| crystal | symmetry | system | functional | remark | result |
|---|---|---|---|---|---|
| GeIrPtSi | Pm | Al_Si center (next to 2 Ge, 2 Ir and 4 Pt), 25% Al | DFT (PBE) | - | density of electronic states g(E) within roughly 0.4 eV on either side of the Fermi level 0.235 states/eV per atom |
| wurtzite AlN | P63mc | (10-10) surface, 13.5 Å film | DFT (PBEsol) | - | average nearest-neighbour interatomic distance 1.850 Å; vertical distance between the film's topmost and bottommost nuclei 11.60 Å; smallest interatomic separation 1.768 Å |
| aluminum tantalate | I41md | - | revPBE | - | calculated widest gap in the density of states around E_F 2.541 eV; calculated electronic gap between occupied and empty levels 2.541 eV |
| BaSrFe4P3Br3 | Amm2 | - | DFT (PBEsol) | - | density 5.083 g/cc; average nearest-neighbour interatomic distance 2.449 Å; unit-cell edge length a 5.161 Å; lattice parameter b 7.620 Å; c-axis length 12.97 Å; average bond length from Ba to its 12 closest atoms 3.434 Å |
| SnO2 | P63mc | - | DFT-LDA | - | directionally averaged hole effective mass (harmonic mean) 1.331 m0 |
| BaCl8La2 | C2/m | - | DFT (PBEsol) | - | unit-cell edge length a 8.637 Å; lattice parameter b 12.68 Å; c-axis length 5.403 Å; density 4.035 g/cc; average nearest-neighbour interatomic distance 2.889 Å; conventional unit-cell parameter β 103.6 deg |
| silicon carbide | P3m1 | B_C center (site 4 of 5), 1 in 20 | DFT (PBEsol) | doubtful | substitution energy E_sub 2.05 eV |
| Hf2S6Sn | C2/m | nanosheet, 2 layers | HSE06@PBE | - | calculated smallest direct gap 2.454 eV |